Computed values

compound & symmetry & method & remark & result \\
\hline
InIrPd & C2/m, No. 12 & GGA-PBEsol & without LO-TO splitting & ω_max(Γ) 202 1/cm \\
P2Se & P21/m, No. 11 & r²SCAN+D3(BJ) & - & frequency of the lowest Γ-point optical mode (negative values denote imaginary frequencies) 81.12 1/cm \\